Computed values

Crystal, Case, Theory, Result
second intermediate in the aqueous cleavage of the Si-N bond of Si(OH)3-NHSi(OH)3 (a cluster model of silicon nitride) by HO2⁻ (keeping its O-O bond), "3 further explicit waters, etchant at 1 mol/L, associative path; at this point: adduct", B3LYP-D4/C-PCM, silicon–nitrogen separation along the bond to the leaving group 2.009 Å
first transition state in the aqueous cleavage of the Si-N bond of SiCl(OH)2-NHSiH3 (a cluster model of nitride with leftover Cl) by HO2⁻ (keeping its O-O bond), "3 further explicit waters, etchant at 1 mol/L, associative path; at this point: Si-O forms", B3LYP-D4/C-PCM, "silicon–nitrogen separation along the bond to the leaving group 1.710 Å; magnitude of the imaginary frequency ν‡ 58 cm-1; r(Si–O, forming) 2.614 Å; angle between the forming bond and the leaving-group bond 79 degrees"
fifth intermediate in the aqueous cleavage of the Si-N bond of SiF2-NH in the ring SiF2NH(SiH2NH)3 (a cluster model of silicon nitride) by HF, "3 further explicit waters, etchant at 1 mol/L, associative path; at this point: adduct", B3LYP-D4/C-PCM, silicon–nitrogen separation along the bond to the leaving group 1.952 Å; new Si–O bond length 1.741 Å; angle θ between the newly formed bond and the bond to the leaving group (LG) 87 degrees
second intermediate in the aqueous cleavage of the Si-N bond of Si(SiH3)2(NH2)-NHSiH3 (a cluster model of silicon-rich nitride) by HF with H3O⁺, "3 further explicit waters, etchant at 1 mol/L, its parts already together, associative path; at this point: adduct", B3LYP-D4/C-PCM, silicon–nitrogen separation along the bond to the leaving group 2.090 Å; new Si–F bond length 1.736 Å; angle θ between the newly formed bond and the bond to the leaving group (LG) 174 degrees